CuTi₄AgPt₄ (space group Pmm2) was studied in r²SCAN (remark: doubtful: the cell and its end members may not have kept one structure), where its energy of mixing from Pt4AgCu5 and Pt4AgTi5 in the Pmmm structure equals -41.53 meV/atom.